First-principles data

According to RPBE on rescaled r2SCAN geometries, H diffusing interstitially in N3 Nb4 (No. 139) (remark: not checked against measurements; a lower path may have been missed) has a migration barrier for diffusion within the (001) plane (without zero-point energy) of 3.18 eV and a migration barrier for diffusion within the (001) plane (with zero-point energy from r2SCAN) of 3.30 eV.
According to PBEsol on rescaled r2SCAN geometries, Cl diffusing interstitially in Al3 Ni2 (No. 164) (remark: not checked against measurements; the lowest interstitial has a host atom off its site, which may take a high barrier to reach; in the undisturbed crystal it would dissolve less, bind to vacancies much more strongly and perhaps move faster; one hop wasn't confirmed by a DFT saddle, so a barrier may be higher; reaching this path from the most stable site may cost more) has a migration barrier for diffusion within the (001) plane (without zero-point energy) of 0.87 eV and a migration barrier for diffusion within the (001) plane (with zero-point energy from r2SCAN) of 0.86 eV.
According to r2SCAN+rVV10 on rescaled r2SCAN geometries, N diffusing interstitially in Si2 Ta1 (No. 180) (remark: not checked against measurements; a lower path may have been missed) has a migration barrier for diffusion within the (001) plane (without zero-point energy) of 0.95 eV and a migration barrier for diffusion within the (001) plane (with zero-point energy from r2SCAN) of 0.92 eV.